Simulation summary

HSE06 predicts that cubic GaMoF6 [Fm-3m, No. 225] has a magnetic moment of 0.4 μ_B/atom.
PBEsol gives Cr5Ga2C3 [R-3m] (at 8 GPa) a mean density of states in a window of roughly ±0.2 eV centred on E_F of 0.922 states/eV per atom.